Simulation summary

| Compound | System | Functional | Remark | Result |
|---|---|---|---|---|
| wurtzite AlN with Ca on 16.7% of the cation sites and Hf on 16.7% of the cation sites | (0001) film at +2% biaxial strain, one quasi-random Al32Ca8Hf8N48 cell | r2SCAN+rVV10 | - | mean Bader charge on Al atoms 2.48 e; mean Bader charge on Ca atoms 1.44 e; mean Bader charge on Hf atoms 2.31 e; mean Bader charge on N atoms -2.28 e |
| layered hexagonal Al0.67Sc0.33N alloyed with Y (8.33% of the cation sublattice), flat layers imposed | Al28Sc16Y4N48 SQS supercell, one configuration, coherent with wurtzite (0001) at +2% biaxial strain | r2SCAN+rVV10 | - | mean Bader charge on Al atoms 2.51 e; mean Bader charge on Sc atoms 1.86 e; mean Bader charge on Y atoms 1.93 e; mean Bader charge on N atoms -2.24 e |
| layered hexagonal AlN alloyed with In (4.17% of the cation sublattice), flat layers imposed | σ = 0, single SQS configuration, Al46In2N48 | r2SCAN+rVV10 | - | mean Bader charge on Al atoms 2.53 e; mean Bader charge on In atoms 1.67 e; mean Bader charge on N atoms -2.49 e |
| layered hexagonal Al0.75Sc0.25N alloyed with La (16.7% of the cation sublattice), flat layers imposed | σ = 0, single SQS configuration, Al28Sc12La8N48 | r2SCAN+rVV10 | - | mean Bader charge on Al atoms 2.48 e; mean Bader charge on La atoms 1.79 e; mean Bader charge on Sc atoms 1.88 e; mean Bader charge on N atoms -2.22 e |
| (Zn, Mo) co-doped layered hexagonal AlN with 12.5% Zn and 4.17% Mo on the cation sites, layers held flat | σ = 0, single SQS configuration, Al40Zn6Mo2N48 | r2SCAN+rVV10 | - | mean Bader charge on Al atoms 2.52 e; mean Bader charge on Zn atoms 1.16 e; mean Bader charge on Mo atoms 2.27 e; mean Bader charge on N atoms -2.34 e |
| sphalerite-structure AlN:B (8.33 at.% of cations) | σ = 0, single SQS configuration, Al44B4N48 | r2SCAN+rVV10 | - | mean Bader charge on Al atoms 2.49 e; mean Bader charge on B atoms 2.17 e; mean Bader charge on N atoms -2.46 e |
| Al0.75Sc0.25N in the NaCl (B1) structure containing 8.33% lanthanum on the metal sites | σ = 0, single SQS configuration, Al32Sc12La4N48 | r2SCAN+rVV10 | - | mean Bader charge on Al atoms 2.50 e; mean Bader charge on Sc atoms 1.89 e; mean Bader charge on La atoms 1.78 e; mean Bader charge on N atoms -2.29 e |
| sphalerite-structure AlN:Sc (8.33 at.% of cations) | σ = 0, single SQS configuration, Al44Sc4N48 | r2SCAN+rVV10 | - | mean Bader charge on Al atoms 2.49 e; mean Bader charge on Sc atoms 1.87 e; mean Bader charge on N atoms -2.44 e |
| random wurtzite Al0.833Sc0.167N alloy | - | r2SCAN | - | mean Bader charge of Al 2.50 e; mean Bader charge of Sc 1.89 e; mean Bader charge of N -2.39 e |
| w-AlN:La with La at 8.33% of cation sites | (0001) film, +3% epitaxial strain, one Al44La4N48 SQS supercell | r2SCAN+rVV10 | - | mean Bader charge on Al atoms 2.49 e; mean Bader charge on La atoms 1.83 e; mean Bader charge on N atoms -2.43 e |
| tetragonal P42/nmc Hf0.5Zr0.5O2 with Al substituting 12.5% of the cation sites and charge-compensating vacancies on 3.12% of the O sites | film constrained in plane to the (001) net of the polar phase, biaxially strained by +2%, own lowest-energy orientation, alloy modeled by one Hf14Zr14Al4O62 SQS | r2SCAN+rVV10 | the tetragonal cell is distorted, and is tetragonal only on average | mean Bader charge on Al atoms 2.58 e; mean Bader charge on Hf atoms 2.73 e; mean Bader charge on Zr atoms 2.69 e; mean Bader charge on O atoms -1.39 e |
| layered hexagonal (held flat) Al0.75Sc0.25N with O on 6.25% of the anion sites and compensating vacancies on 2.08% of the cation sites | stress-free, one quasi-random Al35Sc12N45O3 cell | r2SCAN+rVV10 | - | mean Bader charge on Al atoms 2.52 e; mean Bader charge on Sc atoms 1.89 e; mean Bader charge on N atoms -2.35 e; mean Bader charge on O atoms -1.63 e |
| nonpolar orthorhombic Pbcn polymorph of HfO2 in which Al occupies 12.5% and Ti occupies 6.25% of the metal sites while vacancies on 3.12% of the O sites maintain electroneutrality | σ = 0, single SQS configuration, Hf26Al4Ti2O62 | r2SCAN+rVV10 | - | mean Bader charge on Al atoms 2.59 e; mean Bader charge on Hf atoms 2.73 e; mean Bader charge on Ti atoms 2.34 e; mean Bader charge on O atoms -1.39 e |
| wurtzite AlN co-doped with Zn (4.17% of cation sites) and Si (4.17% of cation sites) | σ = 0, single SQS configuration, Al44Zn2Si2N48 | r2SCAN+rVV10 | - | mean Bader charge on Al atoms 2.50 e; mean Bader charge on Zn atoms 1.10 e; mean Bader charge on Si atoms 3.15 e; mean Bader charge on N atoms -2.47 e |
| NaCl-type AlN with 8.33% Ca and 8.33% Ti substitution on the cation sublattice | σ = 0, single SQS configuration, Al40Ca4Ti4N48 | r2SCAN+rVV10 | - | mean Bader charge on Al atoms 2.53 e; mean Bader charge on Ti atoms 2.10 e; mean Bader charge on Ca atoms 1.37 e; mean Bader charge on N atoms -2.40 e |
| w-Al0.75Sc0.25N:La with La at 16.7% of cation sites | (0001) film, -2% epitaxial strain, one Al28Sc12La8N48 SQS supercell | r2SCAN+rVV10 | - | mean Bader charge on Al atoms 2.48 e; mean Bader charge on La atoms 1.79 e; mean Bader charge on Sc atoms 1.87 e; mean Bader charge on N atoms -2.21 e |
| wurtzite AlN co-doped with Mg (16.7% of cation sites) and Ta (8.33% of cation sites) | (0001) film, 0% epitaxial strain, one Al36Mg8Ta4N48 SQS supercell | r2SCAN+rVV10 | - | mean Bader charge on Al atoms 2.50 e; mean Bader charge on Mg atoms 1.70 e; mean Bader charge on Ta atoms 2.50 e; mean Bader charge on N atoms -2.36 e |
| sphalerite-structure Al0.83Sc0.17N:Gd (4.17 at.% of cations) | σ = 0, single SQS configuration, Al38Sc8Gd2N48 | r2SCAN+rVV10 | - | mean Bader charge on Al atoms 2.48 e; mean Bader charge on Sc atoms 1.86 e; mean Bader charge on Gd atoms 1.83 e; mean Bader charge on N atoms -2.35 e |
| wurtzite AlN co-doped with Mg (12.5% of cation sites) and Si (12.5% of cation sites) | σ = 0, single SQS configuration, Al36Mg6Si6N48 | r2SCAN+rVV10 | - | mean Bader charge on Al atoms 2.50 e; mean Bader charge on Si atoms 3.15 e; mean Bader charge on Mg atoms 1.69 e; mean Bader charge on N atoms -2.48 e |
| wurtzite AlN co-doped with Sr (12.5% of cation sites) and Ge (12.5% of cation sites) | σ = 0, single SQS configuration, Al36Sr6Ge6N48 | r2SCAN+rVV10 | - | mean Bader charge on Al atoms 2.49 e; mean Bader charge on Ge atoms 2.02 e; mean Bader charge on Sr atoms 1.41 e; mean Bader charge on N atoms -2.30 e |
| (Ca, V) co-doped layered hexagonal AlN with 16.7% Ca and 8.33% V on the cation sites, layers held flat | σ = 0, single SQS configuration, Al36Ca8V4N48 | r2SCAN+rVV10 | - | mean Bader charge on Al atoms 2.50 e; mean Bader charge on Ca atoms 1.39 e; mean Bader charge on V atoms 1.98 e; mean Bader charge on N atoms -2.27 e |
| layered hexagonal AlN alloyed with B (20.8% of the cation sublattice), flat layers imposed | σ = 0, single SQS configuration, Al38B10N48 | r2SCAN+rVV10 | - | mean Bader charge on Al atoms 2.52 e; mean Bader charge on B atoms 2.25 e; mean Bader charge on N atoms -2.46 e |
| layered hexagonal (held flat) AlN with Y on 33.3% of the cation sites | stress-free, one quasi-random Al32Y16N48 cell | r2SCAN+rVV10 | - | mean Bader charge on Al atoms 2.49 e; mean Bader charge on Y atoms 1.96 e; mean Bader charge on N atoms -2.31 e |
| tetragonal (P42/nmc) ZrO2 with Al on 12.5% of the cation sites and compensating vacancies on 3.12% of the O sites, with the dopants filling adjacent cation planes in turn, normal to the polar phase's a axis | relaxed lattice, Zr28Al4O62 simulation cell | r2SCAN+rVV10 | - | mean Bader charge on Al atoms 2.59 e; mean Bader charge on Zr atoms 2.69 e; mean Bader charge on O atoms -1.38 e |